Calculations on O_As near the Al2O3/As-terminated In0.5Ga0.5As(001) interface (4.4 Å below the upper Al2O3/As-terminated In0.5Ga0.5As(001) interface (interface 1), in the In0.5Ga0.5As) with TASK (remark: one site in one model; includes a wider rearrangement of the stack; the same calculation in HSE06 missed its lab check) yield a (+1/-1) charge transition level above the VBM of In0.5Ga0.5As of 0.45 eV.